{"formula": "K2LiSb", "sg": "F-43m", "xc": "GGA-PBEsol", "formation energy [eV/atom]": -0.40}
{"formula": "RuCu4Al5", "sg": "P4/mmm", "xc": "GGA-PBEsol", "formation energy [eV/atom]": -0.32}
{"formula": "TaNb2Si3C6", "sg": "P3m1", "xc": "GGA-PBEsol", "formation energy [eV/atom]": 0.05}
{"formula": "SrAg2GaZn", "sg": "Imm2", "xc": "r2SCAN+D3(BJ)", "formation energy [eV/atom]": -0.24}
{"formula": "AlTe", "sg": "Fm-3m", "xc": "LDA", "formation energy [eV/atom]": -0.25}
{"formula": "WTaTiC3", "sg": "P-6", "xc": "RPA@PBEsol", "remark": "doubtful: it includes the strain energy of another functional's geometry", "formation energy [eV/atom]": -0.17}
{"formula": "Zr4NiSi", "sg": "I422", "xc": "HSE06", "remark": "doubtful: it includes the strain energy of another functional's geometry", "formation energy [eV/atom]": -0.52}
{"formula": "Pb2BiNbO6", "sg": "C2/m", "xc": "HSE06", "formation energy [eV/atom]": -1.68}
{"formula": "Hg3SbI3", "sg": "Pm", "xc": "LAK", "remark": "doubtful: it includes the strain energy of another functional's geometry", "formation energy [eV/atom]": -0.27}
{"formula": "CuMo5", "sg": "Cmmm", "xc": "HSE06", "formation energy [eV/atom]": 0.29}
{"formula": "Cd2Ga2O5", "sg": "R3m", "xc": "SCAN", "remark": "doubtful: it includes the strain energy of another functional's geometry", "formation energy [eV/atom]": -1.56}
{"formula": "In6SbAs5", "sg": "Cm", "xc": "optB86b-vdW", "remark": "doubtful: it includes the strain energy of another functional's geometry", "formation energy [eV/atom]": -0.04}
{"formula": "ordered Ba0.5Ca0.5S", "sg": "R-3m", "xc": "PET-OMat-S (machine-learned potential)", "formation energy [eV/atom]": -2.07}
{"formula": "SrNb2O6", "sg": "C2/m", "xc": "AM05", "formation energy [eV/atom]": -2.92}
{"formula": "defect chalcopyrite CdAl2S4", "sg": "I-4", "xc": "RPA@r2SCAN", "formation energy [eV/atom]": -1.30}
{"formula": "Ta4CN", "sg": "P-3m1", "xc": "BEEF-vdW", "formation energy [eV/atom]": -0.70}